Computed values

Within r²SCAN, VHf2NbC4 [Cmmm] is found to have an atomic volume of 11.3 Å³/atom. Within PET-OMat-S (machine-learned potential), Al6 Cu2 Nb1 Ti3 [R3m, #160] is found to have an atomic volume of 15.3 Å³/atom.